First-principles data

Within r2SCAN, a F dopant on a Te site in zinc blende CdTe (charge -1, atom: Cd with 1 Cd at 2.78 Å, 3 Te at 2.98 to 3.19 Å and 1 F at 3.16 Å, 2.1 Å from the defect) is found to have a ground-state q_Bader(Cd) of 0.42 e and a change in Cd Bader charge relative to the perfect crystal of -0.18 e.
An Ir dopant on a vanadium site in Al1 C1 V2 [P63/mmc] was studied in r2SCAN, where its local magnetic moment on Ir equals 0 μ_B, its V_rel equals 2.0 Å3, its minimum Ir-C distance equals 2.15 angstrom and its minimum Ir-Al distance equals 2.59 angstrom.
Within transition-state theory on rev-vdW-DF2//r2SCAN+rVV10, the reaction SiH3* → SiH2* + H* (decomposition of an adsorbed fragment; the group's H moves to a surface P atom that is three or more bonds from its site, and its Si atom bonds to a surface In atom that is two bonds from its site) at two bonded surface atoms (In-SiH3 and P-H) on otherwise adsorbate-free InP(110) surface (cell cross-section 1.47 nm² parallel to the surface) (remark: r2SCAN+rVV10 missed its lab check on barriers) is found to have a log10 of the rate constant in s⁻¹ at 400 °C of 3.1, a log10 of the rate constant in s⁻¹ at 550 °C of 4.8 and a log10 of the rate constant in s⁻¹ at 700 °C of 5.9.
Within PBEsol, interstitial F at the metastable form of the coincidence interface of C54 TiSi2(001) with N-terminated wurtzite AlN(000-1) (one solute atom per 0.79 nm², matched at 4:9 surface cells, rotated by 0.1°, AlN strained by 2.5% and 1.9%, with a the shortest axis and c the longest) (remark: the same calculation in r2SCAN missed its lab check; an idealized interface, with no sites tried inside the AlN; the clean interface may be only metastable; a lower, rearranged form on a fracture surface isn't counted; the conductor would break within itself first; the fracture surfaces are metastable) is found to have a Rice-Wang change in work of separation per solute atom, solute on the TiSi2 fracture surface (negative if embrittling) of -1.06 eV.
the reaction N2H4* + Br* → NH2NH* + HBr* on Mo(321) precovered with 6.3 Br per nm² (1.11 nm² of surface per periodic cell) was studied in rev-vdW-DF2 (remark: this method missed its lab check on clean surfaces' barriers; the layer rearranges into a higher form than its reference, and a lower one may exist; it binds differently on the clean surface), where its coverage-induced shift of the transition-state energy from its clean-surface value, both relative to the gas phase equals 1.09 eV.
Within RPBE on r2SCAN geometries, palladium impurity atoms dissolved in Al1 Rh1 [Pm-3m] (chemical potentials bounded by the elemental phases or spontaneous vacancy formation, competing compounds not considered) (remark: the same calculation in r2SCAN missed its lab check; this route is in doubt) is found to have an equilibrium activation energy Q for diffusion via Rh vacancies in the Rh-rich limit, measured from its lowest-energy site of 5.23 eV and an equilibrium activation energy for diffusion by the Rh vacancy mechanism, relative to its most stable site (Al-rich limit) of 3.01 eV.
Within DD-r2SCAN, the complex formed by substitutional Pt and substitutional C in diamond cubic Si (net magnetization 0 μB (q = 0), 1 μB (q = -1)) (remark: such values missed their lab check) is found to have an emission linewidth at 0 K for hole capture by the -1 charge state of 0.11 eV.
The reaction Ga(tfac)2* + F* + Htfac(g) → Ga(tfac)3* + HF(g) (tfac = trifluoroacetylacetonate) at a top Ga atom (originally bonded to 3 F and 2 O) on fluorinated β-Ga2O3(010), with 11.6 F per nm² (1.37 nm² cell) was studied in HSE06-D3(BJ)//r2SCAN+rVV10 (remark: not checked against measurements; a state may be metastable; crowded by its periodic images; the surface is metastable, as it has a lower form), where its reaction energy for uptake of the ligand equals 0.45 eV.
Within r2SCAN+rVV10, the etch step Cl(g) → Cl (on the site's own Ge), with none of the surface's bonds parted, though Ge-Ge is stretched to 3.0 Å (the first reaction of Cl• near the Ge-Si dimer bond of (*Ge)2(*SiCl)GeCl) on Cl-terminated Si0.5Ge0.5(100)-(2×1) surface with one Cl per dimer atom (initial-state d(Ge–Cl) = 2.16 Å, d(Ge–Ge) = 2.44, 2.45 Å, d(Ge–Si) = 2.47 Å, 1.22 nm² surface cell) (remark: this method missed its lab check on barriers; another bond may react more easily; its electronic state is in doubt; one random arrangement of the alloy; semilocal DFT tends to lower or remove radicals' barriers; the etchant has already bound at the start; the saddle may be that of another motion) is found to have an activation barrier relative to the initial state of 0.30 eV.
Within transition-state theory on RPBE with r2SCAN+rVV10's prefactor, a single Ta adatom on W(110) under 3% of biaxial compression (remark: not checked against measurements) is found to have a single-path hopping rate in the most favourable direction at 25 °C of 3.5 s⁻¹, a single-path hopping rate in the most favourable direction at 100 °C of 760 s⁻¹, a single-path hopping rate in the most favourable direction at 250 °C of 350000 s⁻¹ and a single-path hopping rate in the most favourable direction at 400 °C of 1.1e+07 s⁻¹.
IrCl(CO)3(ads) on O-precovered Ir(111) with an O areal density of 7.8 × 10^14 cm⁻² (1.03 nm² of surface per periodic cell) was studied in rev-vdW-DF2 (remark: this method missed its lab check on clean surfaces; it may split as it lands), where its ΔΔE_ads vs. clean surface (positive = weaker binding) equals 1.37 eV.
Within HSE06, an N atom (bonded to 3 Si at 1.64 to 1.70 Å; 4.6 Å from the defect's centre; 3.7 Å into the amorphous Si3N4 from the interface at the N face (000-1) of Al0.25Ga0.75N) at an N vacancy (charge +1; 0.8 Å into the Al0.25Ga0.75N from the interface at the N face (000-1) of Al0.25Ga0.75N) in a stack of slab of Al0.25Ga0.75N with Si3N4-covered polar faces (remark: one small model of the interface) is found to have a ground-state N partial charge from intrinsic atomic orbitals of -1.17 e.
Within DD-r2SCAN, a Cr dopant on a Ga site in zinc blende GaSb [F-43m] (net magnetization 3 μB (q = 0), 4 μB (q = -1)) (remark: may be a broken-symmetry spin state; such barriers missed their lab check, and real ones can be far lower) is found to have a Marcus barrier for electron capture in charge state 0 of 0.30 eV and a Marcus barrier for valence-band hole capture by the -1 charge state of 0.23 eV.
the fourth transition state in the aqueous cleavage of the Hf-O bond of Hf(OH)3-OZr(OH)3 (a cluster model of doped or mixed HfO2) by H2O2 (keeping its O-O bond) (3 further explicit waters, etchant at 1 mol/L, a path on which the metal first binds the new group; at this point: Hf-O breaks and H transfer) was studied in ωB97M-V/SMD//B3LYP-D4, where its Hf-O Wiberg bond order (bond to the leaving group) equals 0.09, its IAO partial charge of the central Hf equals 1.70 e and its net atomic charge of the leaving O from IAO population analysis equals -0.82 e.
Within DD-PBE0 on HSE06 geometries, the complex formed by a P dopant on a Ge site and a Hf dopant on a Ge site in hexagonal GeO2 (charge 0, spin 1/2, about C1 symmetry, nucleus: O with 2 Ge at 1.73 to 1.79 Å, 1.79 Å from the atom with the most spin, the higher in isotropic coupling's size of 2 such) (remark: this charge is never the stable one) is found to have a ¹⁷O isotropic hyperfine coupling constant of -128 MHz, an anisotropic part b of the ¹⁷O hyperfine interaction (A∥ = a_iso + 2b) of -11.4 MHz, a ¹⁷O CQ of -7.87 MHz and an atomic spin population (Voronoi partitioning) of 0.079 electrons.
Within PBEsol on HSE06 geometries, a Ge dopant on a La site in hexagonal La2O3 (spin-1/2 defect with charge 0 in a roughly C_3v configuration) (remark: this charge is never the stable one) is found to have a total germanium spin population of 0.39 electrons, a total lanthanum spin population of 0.09 electrons and a total oxygen spin population of 0.52 electrons.